Calculated properties

formula, space group, case, method, result
copper gallium titanium oxide CuGa5Ti2O12, Pbam, -, r2SCAN meta-GGA, formation energy -2.31 eV/atom
antifluorite Na2Te, -, start: r²SCAN, GW (G0W0@r2SCAN), theoretical band gap Eg 4.01 eV
rock-salt CsF, Fm-3m, "gap: own, wavelength: 589, thickness: 500", "r2SCAN with independent particles and r2SCAN's gap, at 589 nm", sub-direct-gap refractive index n(589 nm) 1.57; birefringence Δn at 589 nm for a photon energy below the direct gap 0.000
K2Sb2B2O7, P-3m1, -, HSE06 hybrid DFT, "theoretical smallest direct band-gap energy Eg,dir 4.34 eV"
diaspore (AlO(OH)), Pnma, -, HSE06 hybrid DFT, "theoretical smallest direct band-gap energy Eg,dir 7.68 eV"
Ti2B2C, R-3m, -, DFT-LDA, theoretical band gap Eg 0.00 eV
barium platinum hydride BaPtH4, Immm, -, r2SCAN+rVV10, average volume per atom 13.9 Å^3/atom
La2Si6O15, P63/m, -, r2SCAN meta-GGA, formation energy -3.21 eV/atom
LaMgPt intermetallic, P-62m, -, r2SCAN meta-GGA, formation energy -0.96 eV/atom
manganese rhodium tin antimonide Mn2Rh4SnSb, R-3m, -, r2SCAN meta-GGA, formation energy -0.54 eV/atom
lithium cadmium gallium fluoride LiCdGaF6, P-31c, -, DFT (PBE), theoretical band gap Eg 4.43 eV
potassium indium carbide KIn2C4, P6/mmm, -, "a learned potential, on a structure that the potential relaxed and DFT didn't", "volume after relaxation with a machine-learning interatomic potential instead of DFT 19.79 Å^3/atom; MLIP formation energy (MLIP-relaxed structure, no DFT relaxation) -0.040 eV/atom; ΔE_MLIP vs. competing phases (MLIP-relaxed, not DFT-relaxed) 38 meV per atom"